According to GGA-PBEsol, Pb2ZrSnSe6 (space group Cm) (+2.25% shear strain between [100] and [010]) has a harmonic average of the effective mass of holes over crystal directions of 0.814 m_0, an E(ε) − E(0) of 0.525 meV per atom and a shearing stress (τ) of 0.239 GPa.